Computed values

When Hf3SSe3Te2 in P3m1 is calculated with LDA, the density of states within about 0.2 eV of the Fermi level is 0.230 states/eV per atom. We ran SG4 on PtPbBiO6 in P312 and found that its density of states within about 0.2 eV of the Fermi level is 0.359 states/eV per atom, its shear modulus (Hill average) is 42.24 GPa, its Young's modulus (Hill average) is 108.3 GPa, its elastic constant C11 is 193.5 GPa, its elastic constant C12 is 95.43 GPa and its elastic constant C13 is 54.56 GPa. We ran SCAN on MgSn3 in Pm-3m (remark: doubtful) and found that its density of states within about 0.2 eV of the Fermi level is 0.451 states/eV per atom and its mean Fermi velocity is 8.476 10⁵ m/s. When Mg2ScPd3 in P4/mmm (+3% [110] uniaxial strain) is calculated with LDA, the density of states within about 0.2 eV of the Fermi level is 0.432 states/eV per atom. We ran LDA (VWN) on Ir5Ru in P4/mmm and found that its density of states within about 0.2 eV of the Fermi level is 0.944 states/eV per atom. When CaIn3Al in I4mm (pressure: 2 GPa) is calculated with TASK, the density of states within about 0.2 eV of the Fermi level is 0.196 states/eV per atom. We ran vdW-DF3-opt2 on Ti2Sn in P63/mmc (pressure: 8 GPa) (remark: doubtful: the average over energy may be far from the value at the Fermi level itself, and can even change the other way) and found that its density of states within about 0.2 eV of the Fermi level is 0.548 states/eV per atom. When ScPt6Zn in P4/mmm is calculated with HSE06, the density of states within about 0.2 eV of the Fermi level is 0.593 states/eV per atom. We ran HSE12s on Ga4BP4Sb in R3m (pressure: 3 GPa) and found that its density of states within about 0.2 eV of the Fermi level is 0.061 states/eV per atom. When TiPt8 in I4/mmm is calculated with r2SCAN+SOC, the density of states within about 0.2 eV of the Fermi level is 0.894 states/eV per atom. When theta-Al2Cu is calculated with LDA, the density of states within about 0.2 eV of the Fermi level is 0.335 states/eV per atom. We ran HSE06 on RbVTe3 in C2221 (on the lattice of CsVTe3) (remark: doubtful) and found that its density of states within about 0.2 eV of the Fermi level is 0.186 states/eV per atom. When rock-salt NbC in Fm-3m (+1% biaxial strain in the (110) plane) is calculated with HSE06, the density of states within about 0.2 eV of the Fermi level is 0.298 states/eV per atom, the mean Fermi velocity is 9.886 10⁵ m/s, the energy relative to the unstrained cell is 4.123 meV/atom and the mean in-plane stress, positive in tension is 6.247 GPa. When Mn2N in P63/mmc (pressure: 6 GPa) is calculated with TM, the density of states within about 0.2 eV of the Fermi level is 0.877 states/eV per atom. When TaNi6Sn in P4/mmm is calculated with LDA (VWN), the density of states within about 0.2 eV of the Fermi level is 0.584 states/eV per atom. When Hf2MoPd in Fm-3m is calculated with LDA, the density of states within about 0.2 eV of the Fermi level is 0.388 states/eV per atom, the mean Fermi velocity is 4.881 10⁵ m/s, the shear modulus (Hill average) is 79.98 GPa, the Young's modulus (Hill average) is 210.5 GPa, the elastic constant C11 is 304.2 GPa and the elastic constant C12 is 133.7 GPa. When Ga3AlN2P2 in P3m1 (+0.75% [11-20] uniaxial strain) is calculated with LDA, the density of states within about 0.2 eV of the Fermi level is 0.089 states/eV per atom. We ran HSE06 on CrSi2-type NbGe2 (remark: doubtful: the average over energy may be far from the value at the Fermi level itself, and can even change the other way) and found that its density of states within about 0.2 eV of the Fermi level is 0.330 states/eV per atom. We ran HSE06 on InAl in P-1 (on the lattice of InSn) and found that its density of states within about 0.2 eV of the Fermi level is 0.452 states/eV per atom and its mean Fermi velocity is 13.40 10⁵ m/s. When V2Fe in P-3m1 is calculated with HSE06, the density of states within about 0.2 eV of the Fermi level is 0.245 states/eV per atom, the shear modulus (Hill average) is 123.9 GPa, the Young's modulus (Hill average) is 318.7 GPa, the elastic constant C11 is 406.3 GPa, the elastic constant C12 is 156.4 GPa and the elastic constant C13 is 184.5 GPa. We ran WC on MgPdGa in I4mm and found that its density of states within about 0.2 eV of the Fermi level is 0.283 states/eV per atom and its mean Fermi velocity is 8.596 10⁵ m/s. When BeHgGe2As4 in I-42m is calculated with vdW-DF3-opt2, the density of states within about 0.2 eV of the Fermi level is 0.084 states/eV per atom. When Ba2Au3Si in Pmm2 is calculated with r2SCAN, the density of states within about 0.2 eV of the Fermi level is 0.524 states/eV per atom, the shear modulus (Hill average) is 20.57 GPa, the Young's modulus (Hill average) is 54.71 GPa, the Poisson's ratio (Hill average) is 0.330, the longitudinal speed of sound in a polycrystal is 3.024 km/s and the transverse speed of sound in a polycrystal is 1.523 km/s. When Sc2HfN in Immm is calculated with HSE03, the density of states within about 0.2 eV of the Fermi level is 0.573 states/eV per atom and the mean Fermi velocity is 3.330 10⁵ m/s. When Zr2ZnAl in I4/mmm is calculated with SCAN, the density of states within about 0.2 eV of the Fermi level is 0.715 states/eV per atom and the mean Fermi velocity is 4.106 10⁵ m/s. We ran WC on Y2GeS in R-3m and found that its density of states within about 0.2 eV of the Fermi level is 0.303 states/eV per atom and its mean Fermi velocity is 4.469 10⁵ m/s. We ran LDA on Sc3Bi2Se in Immm and found that its density of states within about 0.2 eV of the Fermi level is 0.415 states/eV per atom. When TaNbGe in I4mm is calculated with r2SCAN, the density of states within about 0.2 eV of the Fermi level is 0.466 states/eV per atom, the mean Fermi velocity is 5.079 10⁵ m/s, the Drude plasma energy (mean over directions) is 4.679 eV, the Drude plasma energy (in the basal plane) is 4.209 eV, the Drude plasma energy (along c) is 5.498 eV and the resistivity times mean free path, ρλ (mean over directions) is 13.61 10⁻¹⁶ Ω m². We ran r2SCAN on ZrWGeSi3 in P4mm and found that its density of states within about 0.2 eV of the Fermi level is 0.256 states/eV per atom, its Drude plasma energy (mean over directions) is 4.807 eV, its Drude plasma energy (in the basal plane) is 5.372 eV, its Drude plasma energy (along c) is 3.407 eV, its resistivity times mean free path, ρλ (mean over directions) is 16.30 10⁻¹⁶ Ω m² and its resistivity times mean free path, ρλ (in the basal plane) is 13.15 10⁻¹⁶ Ω m². When Li2Mg in Cmcm is calculated with r2SCAN, the density of states within about 0.2 eV of the Fermi level is 0.453 states/eV per atom. We ran r2SCAN+rVV10 on ZrCdCu in P-6m2 and found that its density of states within about 0.2 eV of the Fermi level is 0.538 states/eV per atom, its mean Fermi velocity is 4.585 10⁵ m/s, its Drude plasma energy (mean over directions) is 4.575 eV, its Drude plasma energy (in the basal plane) is 2.681 eV, its Drude plasma energy (along c) is 6.958 eV and its resistivity times mean free path, ρλ (mean over directions) is 12.80 10⁻¹⁶ Ω m². We ran vdW-DF2 on Ti3Mn in Immm and found that its density of states within about 0.2 eV of the Fermi level is 1.009 states/eV per atom and its mean Fermi velocity is 2.587 10⁵ m/s.